Calculated properties

[HSE06] orthorhombic Co2RhNi3Mg6 (Immm), biaxially strained by +2% in the (001) plane: DOS within ~0.4 eV of E_F = 0.366 states/eV per atom, strain energy per atom = 6.390 meV per atom, avg. in-plane stress (+ = tension) = 3.826 GPa
[rSCAN] tetragonal Y2CoPtC (P4/mmm): DOS within ~0.2 eV of E_F = 0.434 states/eV per atom
[r2SCAN] cubic Rb2MgCdF6 (Fm-3m), biaxially strained by +1.5% in the (001) plane: density = 4.550 g/cm^3, mean nearest-neighbour distance = 2.226 Å, shortest bond length from F to its first coordination sphere = 1.982 Å, distance from fluorine to the furthest atom in its first coordination sphere = 2.260 Å, (001) out-of-plane strain = -0.904 %
[HSEsol] galena (lead monosulfide): calculated bandgap = 0.62 eV; vs lab value: band gap 0.41 eV (cubic, 298 K)
[vdW-DF-C09] monoclinic yttrium monoaluminate (YAlO3) (P21/m) (remark: doubtful): hole effective mass (harmonic mean over directions) = 1.855 m_e
[r2SCAN] tetragonal yttrium oxide fluoride (YOF) (P4/nmm) (remark: without LO-TO splitting): maximum zone-center phonon frequency (no LO-TO splitting) = 545 1/cm
[PBE0] monoclinic KRbTiF4Cl2 (Cm): S-wave velocity of the polycrystalline material = 1.649 km/s, elastic Debye temperature θ_D = 197.0 K
[PBEsol] hexagonal dimolybdenum nitride (Mo2N) (P63/mmc) (remark: without LO-TO splitting): maximum zone-center phonon frequency (no LO-TO splitting) = 573 1/cm